Computed values

We ran EV93 on indium replacing gallium in Co3GaAl3 in R-3m (substituted fraction x = 1/4) and found that its DOS within ~0.4 eV of E_F is 0.496 states/eV per atom, its spin polarisation near the Fermi level is 14.37 %, its total magnetic moment per cell is 3.308 Bohr magnetons and its largest on-site spin moment is 0.372 Bohr magnetons.